## orthorhombic Rh1 Si1 in No. 62, migration of the vanadium interstitial, axes b < a < c
r2SCAN results
Bader charge on V at the saddle point: 1.09 e
magnetic moment of V at the transition state: 1.60 Bohr magnetons
relaxation volume at the saddle point: 18.3 Å3
closest V-Rh contact in the saddle-point configuration: 2.37 Å
closest V-Si contact in the saddle-point configuration: 2.38 Å

## reaction Ru(cymene)(chd)* + O* → Ru(cymene)* + cyclo[CH(O)CH2CH2CHCHCH]* on Ru(10-15), chd: 1,3-cyclohexadiene, cymene: p-cymene
RPBE//rev-vdW-DF2 results
remark: an adsorbate's ring lies on the surface, and has nearly left its metal; the barrier may be far too high, as the path may not begin at the reactant's lowest pose; only an estimate, as no saddle converged
activation energy relative to the separately adsorbed reactants: 1.31 eV

## amorphous In-Ga-Zn oxide (In:Ga:Zn = 1:1:4), O atom (bonded to 4 Zn at 1.88 to 2.02 Å), defect-free, quenched sample 6
LAK on r²SCAN geometries results
remark: such values missed their lab check; a learned potential made the glass
electric quadrupole coupling constant C_Q of the O-17 nucleus: 2.40 MHz

## SiH3Cl adsorbed on Si-terminated NiSi2(111) precovered with 15.6 Si per nm², 1.15 nm² cell
rev-vdW-DF2 results
length of the Si–H bond in the adsorbed state: 1.49 Å
length of the Si–Cl bond in the adsorbed state: 2.08 Å

## individual Pt adatom on Ir(111) at +1.5% (tensile) in-plane biaxial strain
r²SCAN+rVV10 results
minimum adatom–Ir distance in the ground-state adsorption geometry: 2.56 Å
had at the global-minimum site (zero at the clean surface's outermost atom): 2.01 Å
Bader charge q in the most favorable site: -0.16 e
magnitude of the Hirshfeld atomic spin population N↑ − N↓ of the adatom at the minimum-energy site: 0.00 Bohr magnetons

## intermediate of the gas-phase ligand exchange Ru(EtCp)(dmpd) + AlCl3 → Ru(dmpd)Cl + Al(EtCp)Cl2, singlet, with both the old and the new bonds; dmpd: 2,4-dimethylpentadienyl
PW6B95-D3(BJ)//ωB97X-D3(BJ) results
remark: not checked against measurements
enthalpy minus the summed enthalpies of the isolated reactants, all at 298 K: -4.9 kJ mol⁻¹

## Hf1 O4 Zr1 in No. 7, C–Ga complex (C_O–Ga_Hf), polar orthorhombic phase, Hf and Zr in alternate (001) planes, charge +3, on the O site with 2 Zr at 2.04 to 2.16 Å and 1 Hf at 2.13 Å, atom: C with 3 O at 1.41 to 1.44 Å, 1 Ga at 1.94 Å, 1 Hf at 2.82 Å and 1 Zr at 2.84 Å, part of the defect
PBEsol ΔSCF on r²SCAN geometries results
remark: such values missed their lab check
ΔEB(C 1s) relative to C_O (q = -2): 8.26 eV

## cubic In1 P1 in No. 216, In-site Ti in the core of the 90° In-core Shockley partial, Burgers vector 1/6⟨112⟩, line along ⟨110⟩, glide plane (111), core structure: glide set, with the double-period reconstruction, one defect per 16.7 Å of line
HSE06 on r²SCAN geometries results
remark: not checked against measurements; includes the potential of a charged line, which depends on the cell
charge transition level ε(+1/0) at the dislocation core, relative to the bulk VBM: 1.06 eV

## one H atom on free-standing monolayer 1H-WSe2 with one Se vacancy in the upper face, where it lands from above
r²SCAN+rVV10 results
maximum guest harmonic frequency in the rigid-sheet approximation: 1197 cm^-1
2nd highest harmonic wavenumber of the guest with the sheet frozen: 1175 cm^-1
3rd largest harmonic wavenumber from the guest-only partial Hessian (sheet fixed): 381 cm^-1

## a-InZnO (In:Zn = 5:1), In atom (bonded to 5 O; 2.47 Å from the defect) at interstitial H (charge -1; as H on metal; nearest metals In at 1.7 Å, In at 2.5 Å, In at 3.1 Å, In at 3.3 Å and In at 3.4 Å)
r2SCAN results
remark: not checked against measurements; a learned potential made the glass; usually not the lowest form at this charge; includes a lasting rearrangement of the glass; without the cell's charged background, about 0.2 eV higher per unit of positive charge; with the core hole its sign may differ
initial-state In 1s core-level binding energy shift relative to the In average in the defect-free film: 0.28 eV
initial-state chemical shift of the In 1s XPS binding energy from the same atom's defect-free value: 0.40 eV

## non-crystalline In–Ga–Zn oxide with [In]:[Ga]:[Zn] = 10:1:1, O atom (bonded to 3 In; 3.28 Å from the defect) at an O vacancy holding one H (charge +1; as H on metal; the missing O was bonded to 4 In; nearest metals In at 2.0 Å, In at 2.5 Å, In at 2.6 Å, In at 3.4 Å and In at 4.2 Å)
r2SCAN results
remark: not checked against measurements; a learned potential made the glass; without the cell's charged background, about 0.2 eV higher per unit of positive charge; with the core hole its sign may differ
initial-state O 1s core-level binding energy shift relative to the O average in the defect-free film: -0.25 eV
initial-state chemical shift of the O 1s XPS binding energy from the same atom's defect-free value: 0.02 eV

## Si(100) 2×1 with both atoms of every dimer bearing one F, etch step (*Si)2(*SiF)SiF + F(g) → (*Si)(*SiF)SiF2 + *Si• (F• breaking the Si-Si back bond; biaxially strained by -2%), 1.14 nm² cell
HSE06-D3(BJ)//r²SCAN+rVV10 results
remark: not checked against measurements; its electronic state is in doubt
energy change from the separated reactants to the product: -3.36 eV
ΔE (separated reactants → product, best site): -3.47 eV

## Cu(110) clean surface, reaction WCl5 → WCl4* + Cl* (dissociative adsorption), 1.08 nm² cell
r²SCAN+rVV10 results
Bader charge on the reacting W atom in the transition state: 1.50 e
Bader charge on the reacting Cl atom in the transition state: -0.54 e

## clean bixbyite Y₂O₃(111), reaction YCl3(CH3CN)* + CH3CN(g) → YCl3(CH3CN)2* at a top Y atom (originally bonded to 5 O), 1.94 nm² cell
ωB97M-V//r²SCAN+rVV10 results
remark: not checked against measurements; a state may be metastable
ligand-uptake reaction energy: -0.44 eV

## a-GaZnO (Ga:Zn = 1:5), O atom (of a hydroxyl; neighbours Ga at 1.84 Å (which has 4 O), Zn at 2.03 Å (4 O); H at 0.987 Å; 0.99 Å from the defect) at interstitial H (charge +1; as a hydroxyl; nearest metals Zn at 2.3 Å, Zn at 2.4 Å, Zn at 2.4 Å, Ga at 2.6 Å and Zn at 3.1 Å)
r2SCAN results
remark: such values missed their lab check; a learned potential made the glass; includes a lasting rearrangement of the glass; the sign means little, as η is near 1
electric quadrupole coupling constant C_Q of the O-17 nucleus: -5.77 MHz
η (EFG): 0.91

## GaMe3 adsorbed on β-Si3N4(0001) with 6.0 Cl and 6.0 NH per nm², coverage 0.67 per nm², intact
r²SCAN+rVV10 results
remark: at best metastable, as a reacted form is lower in r2SCAN+rVV10
shortest non-bonded adsorbate Ga to surface Cl distance: 3.73 Å

## amorphous In2O3, O atom (bonded to 4 In; 3.01 Å from the defect) (the lower in coupling of 2 such) at an O vacancy holding one H (charge +1; as H on metal; the missing O was bonded to 4 In; nearest metals In at 2.3 Å, In at 2.4 Å, In at 2.5 Å, In at 2.5 Å and In at 3.0 Å)
LAK on r²SCAN geometries results
remark: such values missed their lab check; a learned potential made the glass; the sign means little, as η is near 1
electric quadrupole coupling constant C_Q of the O-17 nucleus: 0.49 MHz

## a-InZnO (In:Zn = 1:2), Zn atom (bonded to 4 O; 3.14 Å from the defect) at an O vacancy holding one H (charge +1; as H on metal; the missing O was bonded to 3 Zn; nearest metals Zn at 1.7 Å, Zn at 1.8 Å, Zn at 2.7 Å, Zn at 2.9 Å and Zn at 3.2 Å)
HSE06 on r²SCAN geometries results
remark: such values missed their lab check; a learned potential made the glass
⁶⁷Zn quadrupolar coupling constant C_Q: 28.2 MHz

## amorphous MgSiO3, reaction Si-O + H2 → Si-H + H-O of one molecule with one Si-O bond, at one 1.73 Å bond picked as typical, with the attacked Si bonded to 4 O, and the leaving O to 2 Si and 1 Mg at angles of 94° and 158° to the bond
r²SCAN+rVV10 results
remark: a learned potential made the glass; other bonds change too
zero-point contribution to the energy of reaction (referenced to the isolated molecule and pristine glass): 0.27 eV

## bare AlN(10-10) surface with no adsorbates, band of the C-H stretch of CH3 bonded to N (the 2nd highest in wavenumber of 6 such; 2 modes per cell) at the reacting site after the step Hf(NMe2)4 → Hf(NMe2)3* + NMe2*, 0.9 nm² cell
HSE06-D3(BJ) results
remark: the product may have lower forms
mean bond length ⟨r⟩ of the stretching bonds: 1.086 Å

## reaction [AsO₂(C₂H₃O₂)(OH)]⁻(aq) ⇌ [AsO₃(C₂H₃O₂)]²⁻(aq) + H⁺(aq), ligand, in any protonation state: acetate
ωB97M-V/C-PCM//B3LYP-D4 with no outer waters and a literature proton hydration energy results
remark: the same calculation in ωB97M-V/SMD missed its lab check
acid dissociation exponent at 25 °C: 14.9

## amorphous In-Ga-Zn oxide (In:Ga:Zn = 3:2:1), O atom (of a hydroxyl; neighbours Ga at 2.04 Å (which has 5 O), Zn at 2.19 Å (5 O), In at 2.21 Å (7 O); H at 0.974 Å; 0.97 Å from the defect) at interstitial H (charge +1; as a hydroxyl; nearest metals Zn at 2.3 Å, Ga at 2.4 Å, In at 2.6 Å, Ga at 3.0 Å and In at 3.0 Å), 1 eV broadening, energy scale calibrated to ZnO's measured peak
r²SCAN with half a core hole results
remark: not checked against measurements; a learned potential made the glass
σ_peak (O K-edge absorption, 1st of 3 peaks): 1.07 Mb
σ_abs at O K-edge peak 2 of 3: 1.38 Mb
absolute height of the 3rd of 3 oxygen K-edge absorption peaks: 0.77 Mb

## (CH₃)₂NNH₂(ad) on a Mo(110) slab preloaded with 2.3 C5H4Et groups per nm², 1.75 nm² cell
optB88-vdW//rev-vdW-DF2 results
remark: the same calculation in rev-vdW-DF2 missed its lab check on clean surfaces
adsorption energy (negative values indicate binding): -1.00 eV

## NbN in P-6m2, In on Nb's site
optB86b-vdW on r²SCAN geometries results
remark: not checked against measurements
In impurity formation energy, referenced to bulk In and bulk Nb: 5.11 eV

## bare GaN(10-10) surface with no adsorbates, band of the Hf-Cl stretch of Cl bonded to Hf (one mode per cell) at the reacting site after the step HfCl4 → HfCl3* + Cl*, 1.0 nm² cell
r²SCAN+rVV10 results
remark: the product may have lower forms
mean bond length ⟨r⟩ of the stretching bonds: 2.307 Å
Cartesian spring constant between the bonded atoms along the internuclear axis: 15.6 eV/Å²

## GaAs in F-43m, Cr on Ga's site at the As core of the Lomer edge dislocation, Burgers vector 1/2⟨110⟩, line along ⟨110⟩, glide plane (001), core structure: 5/7 ring, one defect per 16.0 Å of line
HSE06 on r²SCAN geometries results
remark: the same calculation in r2SCAN missed its lab check in Si; may be much too strong, as the cell's other dislocations add to the shear; the crystal between the cell's cores is strongly sheared
binding energy to the dislocation in charge state 0 (positive = attractive): 0.65 eV

## O_i near the a-HfO₂/a-In₃GaZn₂O₈ interface, 0.8 Å into the amorphous HfO2 from interface 2, bonded to 3 Hf + 1 Zn at charge 0, bonded to 3 Hf + 1 Zn at charge -2
TASK results
remark: one site in one model; shallow levels aren't counted
stable charge state q at EF = EV (amorphous In₃GaZn₂O₈): 0.00 e
charge state of lowest formation energy at the conduction band minimum of amorphous In₃GaZn₂O₈: -2 e

## second transition state in the aqueous oxidation of the Si-H bond of SiF3-H by H2O2 with HCl, 3 further explicit waters, etchant at 1 mol/L, its parts already together, multistep oxidation; at this point: Si-O forms, H-O forms, Si-H breaks, O-O breaks and H transfer
B3LYP-D4/C-PCM results
distance between the central Si and the leaving H: 1.554 Å
imaginary frequency magnitude: 568 cm^-1
Si···O distance for the bond being formed: 2.911 Å
angle between the forming bond and the leaving-group bond: 95 °

## amorphous HfO₂/amorphous Al₂O₃ heterostructure, O atom (bonded to 1 Al at 1.71 Å and 1 Hf at 1.95 Å with an angle of 152°; 3.2 Å from the defect's centre; 0.4 Å into the amorphous HfO2 from the interface) at an O vacancy with added F (charge +1; 0.1 Å into the amorphous Al2O3 from the interface) in a stack
HSE06 results
remark: one small model of the interface; includes a wider rearrangement of the stack; atoms move off their sites
net charge on O from ground-state IAO population analysis: -0.84 e

## interstitial Ni in a-SiOₓ with stoichiometry parameter x = 1.75, charge 0, mean over cells' lowest sites
r2SCAN results
remark: the glass is a bond-switching model
total spin moment of the cell: 0.0 Bohr magnetons

## bare W(110), band of the C-H stretch of CH3 bonded to N (the lower in wavenumber of 2 such; 2 modes per cell) at the reacting site after the step SiMe3(NMe2) → SiMe3* + NMe2*, 1.1 nm² cell
rev-vdW-DF2 results
remark: such values missed their lab check in r2SCAN+rVV10; the product may have lower forms
mean harmonic wavenumber weighted by IR intensity: 2787 cm^-1

## a-InGaO (In:Ga = 1:2), O atom (bonded to 1 In and 3 Ga; to 1 In and 2 Ga without the defect; 3.87 Å from the defect) at an O vacancy (charge 0; the missing O was bonded to 1 In and 2 Ga; nearest metals In at 1.6 Å, Ga at 1.7 Å, Ga at 2.4 Å, Ga at 3.2 Å and Ga at 3.7 Å)
HSE06 on r²SCAN geometries results
remark: such values missed their lab check; a learned potential made the glass
electric quadrupole coupling constant C_Q of the O-17 nucleus: 2.70 MHz